{"compound": "an isolated pair of neutral Ar and Rb atoms", "system": "lowest electronic state found, head-on collision, by centre-of-mass energy", "method": "scalar-relativistic ωB97M-V", "remark": "not checked against measurements", "distance of closest approach at 1000 eV [angstrom]": 0.541, "distance of closest approach at 3000 eV [angstrom]": 0.3663}
{"compound": "free-standing (01-11) film of 6 cation layers cut from hexagonal (P-3m1) La2O3", "system": "indexed using lattice parameters 3.9, 3.9 and 6.1 Å, applied biaxial strain of -2%, nothing adsorbed", "method": "HSE06 on r2SCAN+rVV10 geometries", "remark": "this method missed its lab check; the k-mesh can miss a band edge", "bulk-referenced ionization potential (average of the two surfaces) [eV]": 6.00}
{"compound": "Si dangling bond back-bonded to two Si and one O near the interface of the Al2O3/SiO2/Si(001) stack", "system": "0.6 Å deep in Si, interface 1, top SiO2/Si(001) interface", "method": "HSE06 hybrid DFT", "remark": "one site in one model; this method failed its lab check", "defect level for the vertical transition from charge +1 to 0, measured from the silicon valence band edge [eV]": 0.70, "relaxation energy after the vertical transition from charge +1 to 0 [eV]": 0.50, "mass-weighted atomic displacement on charge capture or emission, ΔQ (+1/0) [amu^½ Å]": 3.0}
{"compound": "the gas-phase reaction OsO2 → OsO + O", "method": "a collision-limit estimate on ωB97M-V//PBE0-D3(BJ)", "remark": "not checked against measurements; unsure, as CCSD(T) disagrees; spin-orbit coupling is treated only roughly; a ground state's spin is unsure", "log10(k∞,max/s⁻¹) at 200 °C": -49.5, "log10(k∞,max/s⁻¹) at 300 °C": -38.0, "log10(k∞,max/s⁻¹) at 400 °C": -30.0}
{"compound": "hexagonal SiC", "space_group": "#186", "system": "(4,2) single Shockley-type stacking fault on (0001), 6H polytype, Zhdanov notation read towards the Si face, 3% compressive strain normal to the plane, including the work against that constant stress, fault repeat distance 44 Å", "method": "HSE06 on r2SCAN geometries", "remark": "not checked against measurements; a shift away from the gap comes only from the repetition", "calculated bandgap narrowing [eV]": 0.240, "valence band edge shift with respect to the perfect crystal [eV]": -0.009, "CBM shift relative to the perfect crystal [eV]": -0.249}
{"compound": "amorphous CaMgSi2O6 with one added Co atom", "system": "charge state 0, averaged over the lowest-energy site in each cell", "method": "PBEsol on r2SCAN geometries", "remark": "not checked against measurements; a learned potential made the glass; this method may prefer other sites", "formation energy with μ_Co = E(bulk Co) [eV]": 3.06, "incorporation energy relative to an isolated Co atom [eV]": -2.76}
{"compound": "[1-10]-axis Σ59(553) STGB in face-centred cubic gold", "method": "r2SCAN meta-GGA", "distance from the centre of the largest interstitial void to the nearest atomic nucleus [angstrom]": 2.28}
{"compound": "Ru + La system (two neutral atoms in free space)", "system": "unrestricted formalism, lowest electronic state obtained", "method": "scalar-relativistic MP2", "remark": "unlike r2SCAN's", "N↑ − N↓ at 0.7 Å separation": 3}
{"compound": "[Y(C6H5O7)(H2O)5](aq)", "system": "dodecahedral, singlet, ligand bound by 1 alcohol OH and 2 carboxyl O, protonated at coordinated alcohol O; ligand, in any protonation state: citrate", "method": "ωB97M-V/SMD//B3LYP-D4 with no outer waters", "lowest Y–O(carboxyl) Wiberg bond index": 0.40, "WBI_max for Y–O(carboxyl)": 0.43, "Wiberg bond order from Y to the ligand's alcohol OH": 0.30, "smallest Y–O(water) Wiberg bond index (WBI)": 0.28, "maximum Y–OH₂ Wiberg bond index": 0.31}
{"compound": "monoclinic (P21/c) HfO2 with Gd on 12.5% of the cation sites and compensating vacancies on 3.12% of the O sites", "system": "stress-free, one quasi-random Hf28Gd4O62 cell", "method": "r2SCAN+rVV10", "remark": "not checked against measurements", "mean optical dielectric constant": 4.48}
{"compound": "corundum (Al2O3)", "system": "point defect V_O, N↑ − N↓ equivalent to 0 μB at q = 0 and 1 μB at q = -1", "method": "HISS", "remark": "one charge is never the lowest (negative U); such barriers missed their lab check, and real ones can be far lower", "classical electron capture barrier at charge 0 from the configuration coordinate diagram [eV]": 0.18}
{"compound": "polar orthorhombic Hf0.5Zr0.5O2 with Ge substituting for 6.25% of the cations", "system": "(111) film with εxx = εyy = -2% in the film plane, one Hf15Zr15Ge2O64 SQS supercell, homogeneous reversal, former spacer layers carrying the polarization afterwards and former polar layers acting as spacers", "method": "r2SCAN meta-GGA", "remark": "not checked against measurements", "polarization switching barrier [meV per formula unit]": 16.9, "energy offset of the reversed-polarization state from the starting state, without dopant migration [meV per formula unit]": -0.4, "half the switched polarization along c [μC/cm2]": 43.8}